Calculated properties

Calculations on the Co interstitial (Co(i)) in Ge with DFT (r2SCAN) yield a d_min(Co–Ge), q = +1 of 2.43 Å and a d_min(Co–Ge), q = 0 of 2.41 Å.
Calculations on Co at the Si position (CoSi) in zinc-blende Ge0.5Si0.5 with DFT (r2SCAN) yield a d_min(Co–Ge), q = +1 of 2.32 Å, a Co displacement from the ideal lattice site, charge state +1 of 0.10 Å, a d_min(Co–Ge), q = 0 of 2.30 Å, a Co displacement from the ideal lattice site, charge state 0 of 0.01 Å, a d_min(Co–Ge), q = -1 of 2.30 Å and a Co displacement from the ideal lattice site, charge state -1 of 0.03 Å.